Computed values

[LDA on rescaled PBEsol geometries] moly disilicide (MoSi2), step along [1-11] on the (110) surface, C11b structure, unreconstructed, one layer high, from the vicinal (3 2 -1) surface with terraces 9.8 Å wide, second lowest-energy edge termination in PBEsol at midway chemical potentials, whose least coordinated atom is Si with 5 neighbours, with 1 more Si atom per period than the crystal and its terraces would have (remark: such dipoles came out smaller than the few measured ones): step dipole per period along the edge (positive values lower the work function) = -0.542 D
[RPBE on rescaled PBEsol geometries] NiAl (Pm-3m), step along [001] on the (110) surface, unreconstructed, one layer high, from the vicinal (430) surface with terraces 14.2 Å wide, lowest-energy edge termination in PBEsol at midway chemical potentials, whose least coordinated atom is Al with 8 neighbours, with 0.5 more Al atoms per period than the crystal and its terraces would have (remark: such dipoles came out smaller than the few measured ones): step dipole per period along the edge (positive values lower the work function) = 0.241 D
[LDA on rescaled PBEsol geometries] elemental rhodium (Rh) (Fm-3m), A step (close-packed, with a square microfacet) on the (111) surface, obtained from the unreconstructed stepped (223) surface with single-layer steps and 10.8 Å terraces (remark: such dipoles came out smaller than the few measured ones): step dipole per period along the edge (positive values lower the work function) = 0.145 D
[r²SCAN+rVV10 on rescaled PBEsol geometries] TiN (Fm-3m), A step (close-packed, with a square microfacet) on the N-ended (111) surface, unreconstructed, one layer high, from the vicinal (113) surface with terraces 4.3 Å wide, lowest-energy edge termination in PBEsol at midway chemical potentials, whose least coordinated atom is N with 3 neighbours, with 0.33 fewer N atoms per period than the crystal and its terraces would have (remark: such dipoles came out smaller than the few measured ones): step dipole per period along the edge (positive values lower the work function) = 1.060 D
[RPBE on rescaled PBEsol geometries] aluminium (Al) (Fm-3m), B step (close-packed, with a triangular microfacet) on the (111) surface, obtained from the unreconstructed stepped (775) surface with single-layer steps and 15.6 Å terraces (remark: rough, as it depends on the slab's thickness; such dipoles came out smaller than the few measured ones): step dipole per period along the edge (positive values lower the work function) = -0.017 D
[RPBE on rescaled PBEsol geometries] molybdenum (Mo) (Im-3m), step along [001] on the (110) surface, obtained from the unreconstructed stepped (750) surface with single-layer steps and 13.3 Å terraces (remark: such dipoles came out smaller than the few measured ones): step dipole per period along the edge (positive values lower the work function) = 0.248 D
[LDA on rescaled PBEsol geometries] ruthenium monoaluminide (RuAl) (Pm-3m), step along [1-10] on the (110) surface, unreconstructed single-layer step, vicinal (3 3 -1) surface, terrace width 8.9 Å, most stable edge termination in PBEsol at mid-range chemical potentials, lowest-coordinated atom 7-fold Al, excess of 0.5 Al atoms per period relative to bulk plus terraces (remark: such dipoles came out smaller than the few measured ones): step dipole per period along the edge (positive values lower the work function) = 0.116 D
[DFT (PBEsol)] NiSi2, A step (close-packed, with a square microfacet) on the (111) surface, fluorite structure, unreconstructed, terrace ending in a whole Si-Ni-Si layer, one layer high, from the vicinal (335) surface with terraces 12.1 Å wide, lowest-energy edge termination in PBEsol at midway chemical potentials, whose least coordinated atom is Si with 5 neighbours, stoichiometric (remark: such dipoles came out smaller than the few measured ones): step dipole per period along the edge (positive values lower the work function) = -0.319 D
[r²SCAN+rVV10 on rescaled PBEsol geometries] elemental tantalum (Ta) (Im-3m), step along [1-11] on the (110) surface, obtained from the unreconstructed stepped (4 3 -1) surface with single-layer steps and 9.4 Å terraces (remark: run without spin, though a magnetic state lies lower; such dipoles came out smaller than the few measured ones): step dipole per period along the edge (positive values lower the work function) = 0.402 D
[DFT (PBEsol)] elemental ruthenium (Ru) (P63/mmc), open step along [1-100] on the (0001) surface, vicinal (11-28), 5.4 Å terraces, step height 1 ML, no reconstruction, avg. of 2 alternating steps (remark: such dipoles came out smaller than the few measured ones): step dipole per period along the edge (positive values lower the work function) = 0.392 D
[RPBE on rescaled PBEsol geometries] copper (Cu) (Fm-3m), step along [001] on the (110) surface, obtained from the unreconstructed stepped (210) surface with single-layer steps and 3.8 Å terraces (remark: such dipoles came out smaller than the few measured ones): step dipole per period along the edge (positive values lower the work function) = 0.029 D
[RPBE on rescaled PBEsol geometries] Ir (Fm-3m), step along [011] on the (100) surface, unreconstructed, one layer high, from the vicinal (7 -1 1) surface with terraces 9.5 Å wide (remark: such dipoles came out smaller than the few measured ones): step dipole per period along the edge (positive values lower the work function) = 0.118 D
[LDA on rescaled PBEsol geometries] CoSi2, A step (close-packed, with a square microfacet) on the (111) surface, fluorite structure, unreconstructed, terrace ending in a whole Si-Co-Si layer, one layer high, from the vicinal (113) surface with terraces 5.4 Å wide, third lowest-energy edge termination in PBEsol at midway chemical potentials, whose least coordinated atom is Co with 4 neighbours, with 1 fewer Si atom per period than the crystal and its terraces would have (remark: such dipoles came out smaller than the few measured ones): step dipole per period along the edge (positive values lower the work function) = 0.543 D
[r²SCAN+rVV10 on rescaled PBEsol geometries] Al3Sc, open step along [11-2] on the (111) surface, L12 structure, unreconstructed, one layer high, from the vicinal (132) surface with terraces 5.8 Å wide, second lowest-energy edge termination in PBEsol at midway chemical potentials, whose least coordinated atom is Al with 6 neighbours, with 0.33 fewer Sc atoms per period than the crystal and its terraces would have (remark: rough, as it depends on the slab's thickness; such dipoles came out smaller than the few measured ones): step dipole per period along the edge (positive values lower the work function) = -0.079 D
[RPBE on rescaled PBEsol geometries] Ti (P63/mmc), close-packed steps (A and B in turn) on the (0001) surface, unreconstructed, one layer high, from the vicinal (01-16) surface with terraces 7.5 Å wide, mean of two alternating steps (remark: such dipoles came out smaller than the few measured ones): step dipole per period along the edge (positive values lower the work function) = 0.354 D
[DFT (PBEsol)] wolfram (W) (Im-3m), step along [1-11] on the (110) surface, obtained from the unreconstructed stepped (4 3 -1) surface with single-layer steps and 9.0 Å terraces (remark: such dipoles came out smaller than the few measured ones): step dipole per period along the edge (positive values lower the work function) = 0.176 D
[LDA on rescaled PBEsol geometries] Ag (Fm-3m), B step (close-packed, with a triangular microfacet) on the (111) surface, unreconstructed, one layer high, from the vicinal (775) surface with terraces 15.7 Å wide (remark: such dipoles came out smaller than the few measured ones): step dipole per period along the edge (positive values lower the work function) = 0.118 D